When PH3 adsorbed on the bare (110) facet of Cu (intact molecule, surface coverage 0.93 nm^-2) is calculated with r2SCAN+rVV10, the shortest P_ads–Cu_surf bond distance is 2.20 Å, the shortest H_ads–Cu_surf bond distance is 1.83 Å and the largest P-H bond length change upon adsorption is 0.059 Å.